First-principles data

1. In2SbAsS6Se2 [P1]: HSE06 ΔH_mix relative to InAsS3Se (P1) and InSbS3Se (P1) 1.840 meV per atom
2. SnHfSr2O6 (100) [I4/m], 5.7 Å thick film: PBEsol surface energy per unit area 1.14 J m-2